{"compound": "Cs3GeTe3", "space_group": "C2/c", "method": "HSE06", "calculated band gap [eV]": 1.92}
{"compound": "BiNaSe2", "space_group": "R-3m", "system": "neutral Se vacancy", "method": "r²SCAN", "change of the net moment by a vacancy [μB]": 0.00}
{"compound": "Ga3Ag5Mg2(22-1) surface", "space_group": "C2/c", "method": "r²SCAN", "surface energy [J/m2]": 0.76}
{"compound": "Mg2RhCu3", "space_group": "R-3m", "system": "(10-11) surface", "method": "r2SCAN+rVV10", "work function [eV]": 3.65}
{"compound": "BiPt40Fe15", "space_group": "P1", "method": "r²SCAN", "formation energy [eV/atom]": -0.21}
{"compound": "Ta5Al3C", "space_group": "P63/mcm", "system": "temperature: 1600", "method": "PET-MAD, by classical dynamics at 300 K", "linear thermal expansion at 300 K in dynamics under a universal potential [10⁻⁶/K]": 8.6}
{"compound": "NbCd7Hg8Te8Se8", "space_group": "P1", "method": "r2SCAN+rVV10", "volume [Å³/atom]": 31.7}
{"compound": "V3SiC2", "space_group": "P6_3/mmc", "method": "PBEsol", "shear modulus [GPa]": 138, "Young's modulus [GPa]": 349}
{"compound": "delafossite CuAlO2", "space_group": "R-3m", "method": "r²SCAN", "density [g/cm³]": 5.15, "energy above competing phases [meV/atom]": -28, "cohesive energy [eV/atom]": 5.58, "observed": "density 5.06 g/cm³ (delafossite)"}
{"compound": "WUSi", "space_group": "Pnma", "method": "r²SCAN", "density [g/cm³]": 14.26, "energy above competing phases [meV/atom]": -13, "cohesive energy [eV/atom]": 6.34, "states at Fermi level [per eV per atom]": 0.73}
{"compound": "tungsten diarsenide (WAs2)", "space_group": "C2/m", "method": "r²SCAN", "density [g/cm³]": 10.86, "energy above competing phases [meV/atom]": 17, "cohesive energy [eV/atom]": 4.63, "states at Fermi level [per eV per atom]": 0.35}
{"compound": "InCaO2Cl", "space_group": "C2/m", "method": "r2SCAN+rVV10", "mean electron effective mass [m_e]": 0.42}
{"compound": "AlZnSbTe(0001) surface", "space_group": "R3m", "method": "r2SCAN+rVV10", "surface energy [J/m2]": 0.25}
{"compound": "Zn3Al2S6", "space_group": "C2", "method": "r²SCAN", "density [g/cm³]": 3.28, "energy above competing phases [meV/atom]": 20, "cohesive energy [eV/atom]": 3.76}
{"compound": "clinopyroxene ScNaGe2O6", "method": "an optimally tuned hybrid (PBE-based)", "tuned share of exact exchange at short range [%]": 30.2, "spread of the Wannier function that it's tuned on [Å²]": 0.98}
{"compound": "Zn3Au9Ca2", "space_group": "C222", "system": "neutral Zn vacancy, Zn-rich conditions", "method": "r²SCAN", "formation energy [eV]": 1.18}